First-principles data

aqueous [Pb(C6H4O2)(H2O)2], distorted seesaw, singlet, ligand bound by 2 phenolic O; ligand, in any protonation state: catecholate / ωB97M-V/SMD//B3LYP-D4 with no outer waters / Wiberg bond order from Pb to the ligand's phenolic O: 0.48 / lead–water Wiberg bond order (WBO): 0.17